Computed values

HSE06 (partly with r2SCAN force constants) + T-matrix and Boltzmann transport run on 4H-silicon carbide (space group P6₃mc), platinum at the carbon position, 4H, C(k) site, neutral charge state, defect concentration 1×10²⁰ cm⁻³ (remark: the same calculation in r2SCAN missed its lab check; from a small supercell, whose images affect the defect strongly) finished: mean phonon-defect scattering rate at 2 THz (mass perturbation only) = 5.1 ns⁻¹, mean phonon-defect scattering rate at 3 THz (mass perturbation only) = 68 ns⁻¹, mean phonon-defect scattering rate at 4 THz (mass perturbation only) = 830 ns⁻¹, mean phonon-defect scattering rate at 6 THz (mass perturbation only) = 140 ns⁻¹, mean phonon-defect scattering rate at 8 THz (mass perturbation only) = 63 ns⁻¹, mean phonon-defect scattering rate at 12 THz (mass perturbation only) = 80 ns⁻¹